Computed values

MACE-MPA-0 (machine-learned potential) run on Sc5Tl3 (P4/mmm) (remark: doubtful: it relaxed to a cell whose proportions differ from the given one's by over 8%) finished: wavenumber of the lowest-lying optical phonon at the Brillouin zone centre (negative if imaginary) = 41.91 cm^-1
HISS run on CoPt2Ni8 (C2/m), ε_biax = +1% in the (010) plane finished: net magnetic moment μ = 0.85 μ_B/atom
SevenNet-0 (machine-learned potential) run on YInPbCl6 (P312) (remark: without LO-TO splitting) finished: maximum zone-center phonon frequency (no LO-TO splitting) = 235 cm^-1
SevenNet-l3i5 (machine-learned potential) run on Y6In3O2 (I4/mmm) finished: formation energy per atom = -1.31 eV/atom
r2SCANh run on Zr4IrRh3As4 (P-43m) finished: theoretical direct band gap = 1.828 eV
PET-OMat-S+D3(BJ) (machine-learned potential) run on InGa7Te3Se5 (P3m1) finished: formation energy per atom = -0.42 eV/atom
r2SCAN run on YMo4Cu3O12 (Im-3) finished: N(E) within ~0.4 eV of EF = 0.514 states/eV per atom, VRH shear modulus G = 71.83 GPa, E_VRH = 194.9 GPa, stiffness matrix element C11 = 414.3 GPa, stiffness matrix element C12 = 132.8 GPa, stiffness matrix element C44 = 44.16 GPa
r2SCAN-L run on Hf2MnRh (P4/mmm) (remark: doubtful) finished: avg. Fermi velocity vF = 4.028 10⁵ m/s
MACE-MPA-0+D3(BJ) (machine-learned potential) run on HgBe4Se2Te3 (R3m) finished: wavenumber of the lowest-lying optical phonon at the Brillouin zone centre (negative if imaginary) = 18.74 cm^-1
r2SCAN run on HfV3O8 (C2/m) finished: N(E) within ~0.4 eV of EF = 0.385 states/eV per atom, DOS spin polarization near EF = 99.85 %, maximum local spin moment = 1.128 Bohr magnetons
r2SCAN run on SnPd2Cu (P4/mmm) finished: formation energy per atom = -0.35 eV/atom
SCAN+rVV10 run on HfMnCrO6 (P312) finished: net magnetic moment μ = 0.56 μ_B/atom
PBEsol run on Rb2CoF4 (I4/mmm), ferromagnetic finished: formation energy per atom = -2.29 eV/atom
TPSS run on SrAg2Al3 (P6/mmm) finished: atomic volume = 20.1 Å^3/atom
LDA run on TiSn3SSe7 (P3m1), at 2 GPa finished: atomic volume = 22.1 Å^3/atom
r2SCAN run on Pd5Ni4 (Immm), +2% uniaxial strain along [100] finished: lattice parameter a = 2.772 Å, cell length b = 8.088 Å, unit-cell parameter c = 10.73 Å, ρ_calc = 10.59 g/cc, mean NN distance = 2.568 Å, minimum first-shell distance around Pd = 2.547 Å
BLYP run on VIr4Fe3 (I4/mmm) (remark: not the ground state) finished: net magnetic moment μ = 0.86 μ_B/atom
PBEsol run on rhombohedral AgBiSe2 (R-3m), pressure: 1.5 GPa finished: median energy of optical excitations = 2.120 eV
PBEsol run on Ge6SSeTe4 (P-3m1) finished: theoretical direct band gap = 0.162 eV
DD-r2SCANH run on Ba2CaS3 (P-3m1) finished: theoretical direct band gap = 4.026 eV
r2SCAN run on Ba2Zn2GeSn (P-6m2) finished: lattice parameter a = 4.560 Å, unit-cell parameter c = 9.909 Å, ρ_calc = 5.553 g/cc, mean NN distance = 2.939 Å, minimum first-shell distance around Zn = 2.633 Å, longest Zn–X distance (X = first-shell neighbor) = 2.633 Å
optB88-vdW run on Sn2ZnSb2 (P3m1) finished: theoretical bandgap = 0.00 eV
PBEsol run on CsBrF6 (R-3m) finished: theoretical direct band gap = 3.939 eV
PET-MAD-S 1.6 (machine-learned potential) run on Fr2NaLiS2 (P-4m2) finished: atomic volume = 30.0 Å^3/atom